DFT results

| Compound | Space group | Method | Result |
|---|---|---|---|
| Sr2Ag(AsO4)2 | C2/m | r²SCAN | nearest neighbours (As–O) 1.67 Å; nearest neighbours (Ag–O) 2.13 Å; nearest neighbours (Sr–O) 2.49 Å |
| AmTaN3 | Pnma | r²SCAN | resistivity times mean free path along worst axis 67.4 ×10⁻¹⁶ Ω m²; spin polarisation of current 100 % |
| LaRh3Si2 | Imma | r²SCAN | absorption of a small sphere in water (400 to 700 nm) 15 μm²/μm³; absorption of a small sphere in water (700 to 1350 nm) 4.6 μm²/μm³ |
| TiRhIrGe | I-4m2 | r²SCAN | nearest neighbours (Rh–Ge) 2.68 Å; nearest neighbours (Ti–Ir) 2.68 Å; nearest neighbours (Ti–Rh) 2.68 Å |